Ge(001)-(2×1)-H surface, reaction Sn (second layer) + Ge (top layer) → Sn (top layer) + Ge (second layer) (direct exchange between the top two layers; the two bonded atoms swap places directly, with no adatom or vacancy to help), surface cell area 2.56 nm² by transition-state theory on rev-vdW-DF2//r2SCAN+rVV10 (remark: not checked against measurements) → log k (base 10, s⁻¹), 300 °C -4.0, log k (base 10, s⁻¹), 400 °C -1.3, log k (base 10, s⁻¹), 500 °C 0.8
otherwise clean Si(001)-2×1, with one Ge atom just under the site, reaction SiH2* → SiH* + H* (decomposition of an adsorbed fragment; the group's H moves to a surface Si atom that is bonded to its site) bridging neighbouring atoms of two dimers in one row (Si and Si), 2.36 nm² cell by transition-state theory on rev-vdW-DF2//r2SCAN+rVV10 (remark: r2SCAN+rVV10 missed its lab check on barriers; a state with two lone dangling bonds may have a lower, spin-polarized form) → log k (base 10, s⁻¹), 400 °C 8.1, log k (base 10, s⁻¹), 600 °C 9.2, log k (base 10, s⁻¹), 800 °C 10.0, log k (base 10, s⁻¹), 1000 °C 10.5
otherwise H-covered Si(001)-2×1, strained by +3.0% in its plane, reaction Cl* + H* → HCl(g) (recombinative desorption; both atoms leave one Si atom) with both atoms from the first of two neighbouring top atoms that aren't dimerised (SiH-Cl and SiH-H), 2.51 nm² cell by transition-state theory on ωB97M-V//r2SCAN+rVV10 (remark: r2SCAN+rVV10 missed its lab check on barriers) → log k (base 10, s⁻¹), 400 °C -8.1, log k (base 10, s⁻¹), 600 °C -3.0, log k (base 10, s⁻¹), 800 °C 0.2, log k (base 10, s⁻¹), 1000 °C 2.3
α-cristobalite SiO2(101) with 4.9 single Si-OH groups per nm², reaction O-Ru(C5H5)(CO)2* + H2O → O-Ru(OH)(CO)2* + CpH (co-reactant's ligand exchange; following O-H* + RuCpEt(CO)2 → O-Ru(C5H5)(CO)2* + C2H6; the grafted Ru is bonded to one O of the surface), surface cell area 1.63 nm² by transition-state theory on rev-vdW-DF2//r2SCAN+rVV10 (remark: r2SCAN+rVV10 missed its lab check on barriers; the products lie above the transition state) → log10 k (s⁻¹) for barrier crossing from the adsorbed state, 300 °C 0.1, log10 k (s⁻¹) for barrier crossing from the adsorbed state, 400 °C 2.1